Calculations on Nb2As (Pnma) with r²SCAN yield an interband ε2 (0.5 eV) of 99, an interband ε2 (0.75 eV) of 73, an interband ε2 (1 eV) of 46, an interband ε2 (1.25 eV) of 34, an interband ε2 (1.5 eV) of 25 and an interband ε2 (2 eV) of 22.

With r²SCAN, we obtain for Cs2SrZn2S4 (C2/m) a r2SCAN gap without the coupling of 2.93 eV.

With r2SCAN+U, we obtain for Pb2PaMoO6 (C2/m) an electrons per atom (filled shells, Pb 6s) of 1.8, a band centre from the valence band top (filled shells, Pb 6s) of -6.94 eV, an electrons per atom (filled shells, Pb 6p) of 0.9, a band centre from the valence band top (filled shells, Pb 6p) of -4.24 eV, an electrons per atom (filled shells, Pa 6d) of 1.7 and a band centre from the valence band top (filled shells, Pa 6d) of -4.93 eV.

Calculations on C15H12O2S (P-1) with r2SCAN+rVV10 yield a bulk modulus of 12 GPa.

With r²SCAN, we obtain for Ca2NbPt4Ge3 (P-4m2) a states at the Fermi level per eV per atom of its element (Ca 3d) of 0.41, a states at the Fermi level per eV per atom of its element (Nb 4d) of 1.68, a states at the Fermi level per eV per atom of its element (Pt 5d) of 0.49, a states at the Fermi level per eV per atom of its element (Ge 4s) of 0.042 and a states at the Fermi level per eV per atom of its element (Ge 4p) of 0.52.

Calculations on Ba3Y3ScSe8 (R-3m) with r2SCAN+rVV10 yield a mean Bader basin volume (Ba) of 28.1 Å³, a mean Bader basin volume (Y) of 15.7 Å³, a mean Bader basin volume (Sc) of 11.6 Å³ and a mean Bader basin volume (Se) of 37.1 Å³.

Calculations on K2Ce2PuSe6 (C2/m) with r2SCAN+rVV10 yield an electrons per atom (filled shells, Pu 5f) of 5.2, a band centre from the Fermi level (filled shells, Pu 5f) of -1.23 eV, an electrons per atom (filled shells, Se 4p) of 4.6 and a band centre from the Fermi level (filled shells, Se 4p) of -2.21 eV.

Calculations on BaMgAu2Ga (I-4m2) with r²SCAN yield a quadrupole coupling size (Mg) of 1.76 MHz, a highest NQR line (Mg) of 0.527 MHz, a field gradient Vzz (Ga) of -2.04 ×10²¹ V/m², a field gradient's asymmetry (Ga) of 0.00, a quadrupole coupling size (Ga) of 8.43 MHz and a highest NQR line (Ga) of 4.21 MHz.

With r2SCAN+U+rVV10, we obtain for KNaWBr6 (P-31c) a site moments (W) of 1.42 μB.

Calculations on IrSI (Pmmn) with r2SCAN+rVV10 yield an electrons per atom (filled shells, Ir 5d) of 7.7, a band centre from the valence band top (filled shells, Ir 5d) of -3.49 eV, an electrons per atom (filled shells, S 3p) of 4.3, a band centre from the valence band top (filled shells, S 3p) of -5.51 eV, an electrons per atom (filled shells, I 5p) of 5.1 and a band centre from the valence band top (filled shells, I 5p) of -3.44 eV.

Calculations on ZnVP2O7 (P-1) with r2SCAN+U yield a mean Bader basin volume (Zn) of 9.8 Å³, a mean Bader basin volume (V) of 10.6 Å³, a mean Bader basin volume (P) of 2.7 Å³ and a mean Bader basin volume (O) of 13.7 Å³.

Calculations on Ca4Ti3O10 (Pbca) with HSE yield a calculated band gap of 4.0 eV.

Calculations on C5H10ErNO8 (P21) with r2SCAN+rVV10 yield a mean Bader basin volume (N) of 12.6 Å³, a mean Bader basin volume (H) of 4.6 Å³, a mean Bader basin volume (Er) of 12.3 Å³, a mean Bader basin volume (C) of 6.3 Å³ and a mean Bader basin volume (O) of 14.6 Å³.

Calculations on C8H16Mn3N6O16 (P-1) with r2SCAN+U+rVV10 yield an elastic constant (C44) of 14.0 GPa, an elastic constant (C55) of 18.6 GPa, an elastic constant (C66) of 17.7 GPa, an elastic constant (C14) of 3.8 GPa, an elastic constant (C15) of -7.5 GPa and an elastic constant (C16) of -18.7 GPa.

With r2SCAN shifted to the HSE06 gap with spin–orbit coupling, we obtain for RbSrSbCl6 (P312) a refractive index at 589 nm (across c) of 1.86 and a refractive index at 589 nm (along c) of 1.83.

With r2SCAN+U, we obtain for CaLaCuFeO6 (Pc) a magnetic moment of 0.0 μB per atom.